Simulation summary

- orthorhombic Al2HgCu2Te5 (C2221, #20), H_i defect: the study of a defect (r²SCAN+rVV10, against HSE06's band edges) formation energy of the defect with the Fermi level at mid-gap, under growth conditions that favour it 1.48 eV
- tetragonal Zn3MgTe4 (I-42m, #121), H_i defect: the study of a defect (r²SCAN+rVV10, against HSE06's band edges) formation energy of the defect with the Fermi level at mid-gap, under growth conditions that favour it 1.93 eV